Within HSE12s, ZnMg2CaN in P4/mmm, no. 123 is found to have a vt (polycrystal) of 3.671 km/s and a ΘD (elastic) of 461.1 K.

A (100) slab of Ta2ZrHfSi2 (about 8 Å thick, with Mo for the outermost Ta) was studied in r2SCAN (remark: doubtful), where its electron work function equals 4.24 eV.

Within r2SCAN, AlIrFe6 in C2/m, no. 12 is found to have a lattice constant a of 7.142 angstrom, a cell length b of 4.124 angstrom, a c lattice constant of 7.180 angstrom, a mass density of 9.222 g cm⁻³, an average nearest-neighbour interatomic distance of 2.510 angstrom and an average distance between Al and its 8 nearest neighbours of 2.535 angstrom.

WIr2Al in P4/mmm was studied in PBEsol, where its formation energy equals -0.61 eV/atom.

Within r2SCAN, the Ge_As defect in Cd3AsI3 in Pm, no. 6 (1 in 4) is found to have a substitution energy E_sub of 1.83 eV.

Within DSH, the Ge_N defect in SiC2N4 in Pn-3m, no. 224 (1 in 16) (remark: doubtful: the run may have ended in a false, metastable or unconverged electronic or spin state) is found to have a calculated largest energy gap near the Fermi level of 2.068 eV and a calculated HOMO-LUMO energy gap ΔEHL of 0.000 eV.

Within r2SCAN, Ti5Se4 in I4/m, no. 87 is found to have a density of states N(E) averaged over approximately EF ± 0.4 eV of 0.745 states/eV per atom.

Within PBEsol+SOC, beta1-UK2F6 (remark: doubtful: the moment doesn't fit the electron count, so bands are partly filled on this k-mesh) is found to have a largest local magnetic moment (spin contribution) of 1.565 μB and a maximum on-site orbital magnetic moment (absolute value) of 2.900 μB.

ZrSrBa5O8 in Immm, no. 71 was studied in GW (G₀W₀@HSE06), where its calculated VBM–CBM gap equals 4.47 eV.

Zn3ScMg in Cmcm, no. 63 was studied in r2SCAN, where its mean atomic volume equals 17.4 A^3/atom.

Within M11-L, Nb2PtPd9 in P4/mmm is found to have a density of states N(E) averaged over approximately EF ± 0.4 eV of 0.760 states/eV per atom.

Ca substituting for Cd in chalcopyrite CdGeP2 in I-42d (1 in 8) was studied in optPBE-vdW, where its substitution energy E_sub equals -1.24 eV.

Na substituting for K in K2HfH6 in P-62m (1 in 12) was studied in PET-OMAD-S (machine-learned potential), where its substitution energy E_sub equals 0.28 eV.

A neutral Sn-on-S antisite (site 8 of 8) in Hf2TiSnS8 in P3m1 (36-atom cell) was studied in r2SCAN+D3(BJ) (remark: doubtful), where its total spin magnetic moment of the cell equals 0.052 μB and its largest local magnetic moment (spin contribution) equals 0.050 μB.

The B_i⁰ defect in Pt3CaB in Pm, no. 6 (30-atom cell) was studied in LDA, where its density of states N(E) averaged over approximately EF ± 0.4 eV equals 0.261 states/eV per atom.

Within HSE06, the (110) surface of Mg2SSe in I-42d (12.3 Å film) is found to have an electron affinity (EA) of 2.96 eV.

Within r2SCAN+rVV10, SrZn in Pnma is found to have a density of states N(E) averaged over approximately EF ± 0.4 eV of 0.815 states/eV per atom.

The V_Fe⁰ defect in NiPt2Fe in P4mm, no. 99 (32-atom cell, from the pure elements) was studied in PET-OMat-S (machine-learned potential), where its defect formation energy equals 1.74 eV.

Se substituting for P (site 4 of 7) in Al6BP7 in R3m (1 in 21) was studied in BEEF-vdW (remark: doubtful), where its total spin magnetic moment of the cell equals 0.483 μB and its largest local magnetic moment (spin contribution) equals 0.007 μB.

Within LDA, Sn4AuCo in P4/mmm, no. 123 is found to have a mean atomic volume of 21.3 A^3/atom.

Ni8Te in I4/mmm, no. 139 was studied in vdW-DF2, where its magnetic moment equals 0.15 μ_B/atom.

A (111)-oriented surface of In2Ni6N in Fm-3m, no. 225 (13.0 Å film) was studied in SevenNet-0 (machine-learned potential), where its surface formation energy equals 0.81 J/m2.

La2OS2 in Cmc2_1, no. 36 was studied in r2SCAN, where its harmonic average of the effective mass of holes over crystal directions equals 1.377 m_0.

Within HSE12s, a (100)-oriented surface of Zn2IrY8 in C2/m, no. 12 (8.4 Å film) (remark: doubtful: it includes the strain energy of another functional's geometry) is found to have a surface formation energy of 1.22 J/m2.